We ran DFT (PBEsol) on Al2ZnPdEu (Fmm2, #42) and found that its volume is 19.1 Å³/atom.
We ran DFT (PBEsol) on B4As3N (P-43m, #215) and found that its volume is 11.4 Å³/atom.